HSE06 run on 4H-SiC (P63mc), vacancy of Si next to interstitial F, 4H polytype, charge -2, spin 1/2, on the quasi-cubic site of Si, about Cs symmetry, nucleus: Si with 4 C at 1.83 to 1.90 Å, 1.83 Å from the atom with the most spin finished: integrated spin magnetization in the atom's Voronoi volume = 0.016 electrons, PAW-sphere s spin population of the atom = -0.004 electrons, l = 1 component of the spin population in the atom's PAW sphere = -0.008 electrons, integrated d spin density inside the atomic PAW sphere = 0.014 electrons